Calculated properties

| Crystal | Symmetry | Case | Theory | Remark | Result |
|---|---|---|---|---|---|
| normal spinel magnesium orthostannate | - | indium-for-tin substitution, 1 in 4 | r2SCAN meta-GGA | - | net spin magnetisation per cell 0.985 Bohr magnetons; maximum spin magnetic moment on a single atom 0.148 Bohr magnetons |
| MgCd₂Zn₃O₆ | Cm | neutral vacant cadmium site (site 1 of 2), 36-atom cell | GGA-PBE | - | net spin magnetisation per cell 2 Bohr magnetons; maximum spin magnetic moment on a single atom 0.300 Bohr magnetons |
| SrLa₂S₂Se₂ | Cc | phosphorus-for-sulfur substitution (site 1 of 2), 25% P | LAK | doubtful | net spin magnetisation per cell 1 Bohr magnetons |
| LaTeCl | P4/nmm | barium-for-lanthanum substitution, 25% Ba | HSEsol | doubtful | net spin magnetisation per cell 0.250 Bohr magnetons; maximum spin magnetic moment on a single atom 0.052 Bohr magnetons |
| K5CuSb2 | R-3m | Pb substituting for Cu, under +1.2% of biaxial strain in the (0001) plane (on the ordered crystal's own axes), 25% Pb | rev-vdW-DF2+U | - | net spin magnetisation per cell 0.998 Bohr magnetons; maximum spin magnetic moment on a single atom 0.285 Bohr magnetons |
| LaIn2N3 | P-3m1 | neutral La vacancy, 24-atom cell | GGA-PBEsol | doubtful: the moment doesn't fit the electron count, so bands are partly filled on this k-mesh | net spin magnetisation per cell 2.299 Bohr magnetons; maximum spin magnetic moment on a single atom 0.257 Bohr magnetons |
| InAlAsSb | P3m1 | Pb substituting for In, 1 in 9 | HSEsol | - | net spin magnetisation per cell 1 Bohr magnetons; maximum spin magnetic moment on a single atom 0.037 Bohr magnetons |
| C15 TiCo2 | Fd-3m | Mo substituting for Ti, 1 in 8 | rSCAN | doubtful | net spin magnetisation per cell 17.84 Bohr magnetons |
| InGaAlN₃ | P3m1 | germanium-for-nitrogen substitution (next to 1 Ga and 3 In), 1 in 18 | r2SCAN meta-GGA | - | net spin magnetisation per cell 1 Bohr magnetons; maximum spin magnetic moment on a single atom 0.257 Bohr magnetons |
| CaMoO4 | I41/a | Ta substituting for Mo, 10% Ta | DFT-LDA | - | net spin magnetisation per cell 1 Bohr magnetons; maximum spin magnetic moment on a single atom 0.093 Bohr magnetons |
| Sr₂CrVO₆ | Fm3̄m | neutral vacant chromium site, 40-atom cell | GGA-PBE | - | net spin magnetisation per cell 6.002 Bohr magnetons; maximum spin magnetic moment on a single atom 1.778 Bohr magnetons |
| silver chromium diselenide | R3m | neutral fluorine in an interstitial position, under +1% of biaxial strain in the (0001) plane, 28-atom cell | DFT-LDA | - | net spin magnetisation per cell 20 Bohr magnetons; maximum spin magnetic moment on a single atom 3.366 Bohr magnetons |
| Pb₂TiSnO₆ | I4mm | fluorine-for-oxygen substitution (next to 1 Sn), 16.7% F | GGA-PBE | - | net spin magnetisation per cell 1 Bohr magnetons; maximum spin magnetic moment on a single atom 0.130 Bohr magnetons |
| ordered Mg₀.₁₂₅Cd₀.₃₇₅Zn₀.₅O | Cm | copper-for-zinc substitution (site 1 of 3), 25% Cu | r2SCAN+D3(BJ)-ATM | - | net spin magnetisation per cell 1 Bohr magnetons; maximum spin magnetic moment on a single atom 0.649 Bohr magnetons |
| strontium fluoride | I4/mmm | lanthanum-for-strontium substitution, under -2.25% of biaxial strain in the (001) plane, 1 in 8 | r2SCAN meta-GGA | - | net spin magnetisation per cell 0.969 Bohr magnetons; maximum spin magnetic moment on a single atom 0.294 Bohr magnetons |
| ordered Ge₀.₂₅Si₀.₇₅ | P3m1 | neutral vacant germanium site (site 3 of 4), 48-atom cell | GGA-PBEsol | doubtful | net spin magnetisation per cell 0.480 Bohr magnetons; maximum spin magnetic moment on a single atom 0.039 Bohr magnetons |